Y<sub>8</sub>InSe<sub>4</sub> (I4/m, tetragonal), (101) slab, slab thickness = 7.5 Å | DFT (r2SCAN) | electron work function 2.95 eV
Mn<sub>2</sub>FeAs (F-43m, cubic) | DFT (PBEsol) | total magnetic moment per atom 0.75 μB per atom
HfZrCS (R3m, rhombohedral), neutral S vacancy defect, relative to the pure elements, supercell of 28 atoms | DFT (r2SCAN) | formation energy E<sub>f</sub> 4.65 eV
Hf<sub>3</sub>TiN<sub>4</sub>Se<sub>2</sub> (Cm, monoclinic) | RPA@r2SCAN | enthalpy of mixing ΔH<sub>mix</sub> from the P-3m1 end members Ti<sub>2</sub>N<sub>2</sub>Se and Hf<sub>2</sub>N<sub>2</sub>Se 15.48 meV/atom
ordered In0.5Ga0.5AlO3 (#15), (001) facet, 7.8 Å film | WC (remark: doubtful: it includes the strain energy of another functional's geometry) | E<sub>surf</sub> 1.51 J m⁻²
NiNb<sub>2</sub>S<sub>6</sub> (C2/m, monoclinic), two-dimensional crystal, thickness of 2 layers | r2SCAN+rVV10 | N(E) within ~0.2 eV of E<sub>F</sub> 0.160 states/eV per atom
BeZn<sub>2</sub>S<sub>3</sub> (Imm2, orthorhombic), (010) slab, slab thickness = 16.5 Å | r2SCAN+D3(BJ)-ATM | electron affinity χ 2.94 eV
InSeO3F (P21/m), As substituting for O (2-fold site), 1 in 12 | PBEsol+D3 | net μ<sub>spin</sub> per cell 1 μ_B | maximum site-projected spin moment 0.316 μ_B